DFT results

1. MnRbSb [P4/nmm], with the lattice vectors of RbMnBi: PBEsol+DMFT largest screened d-shell local moment in the paramagnetic phase 4.735 μ_B, largest instantaneous d-shell moment m_inst 4.764 μ_B